Computed values

alpha-quartz SiO2 (P3221), B on Si's site next to F on O's site, charge -1, spin 1/2, about C1 symmetry, nucleus: O with 2 Si at 1.60 to 1.65 Å, 1.65 Å from the atom with the most spin, the lower in isotropic coupling's size of 2 such by r²SCAN on HSE06 geometries (remark: this charge is never the stable one; in a test radical the isotropic part was over 25% off the all-electron value) -> isotropic ¹⁷O hyperfine coupling a -52.5 MHz, axial ¹⁷O hyperfine coupling b (A∥ = a + 2b) -6.03 MHz